Calculated properties

zinc-blende BP (F-43m) was studied in optB88-vdW, where its directionally averaged hole effective mass (harmonic mean) equals 0.294 mₑ. Within PBE+D3, antifluorite Li2Se (Fm-3m) (at 6 GPa) is found to have a directionally averaged hole effective mass (harmonic mean) of 0.528 mₑ. zinc-blende CdTe (F-43m) (+1% biaxial strain in the (001) plane) was studied in PBE+SOC, where its directionally averaged hole effective mass (harmonic mean) equals 0.100 mₑ. Experiment gives unstrained CdTe (zincblende, F-43m) a hole mass of 0.66 m_e. A-type yttrium(III) oxide (P-3m1) was studied in rSCAN (remark: doubtful), where its directionally averaged hole effective mass (harmonic mean) equals 0.938 mₑ.